tetragonal (P42/nmc) HfO2 with uncompensated vacancies on 3.12% of the O sites (stress-free, Hf32O62 cell) was studied in PBEsol (remark: the same calculation in r2SCAN+rVV10 missed its lab check), where its relative energy (polar Pca2_1 phase = 0) equals 69.4 meV per formula unit.